Calculated properties

Formula & Space group & Case & Theory & Remark & E_ad of N using RPBE [eV] \\
\hline
Ta2Mo & #139 & - & RPBE & −1.83 eV on another face & -2.34 \\
CrB-type HfNi & - & (010) surface plane & RPBE & - & -1.32 \\